| Compound | Space group | Functional | Formation enthalpy [eV atom⁻¹] |
|---|---|---|---|
| Na2Li2CaP2 | R-3m, no. 166 | SG4 | -0.64 |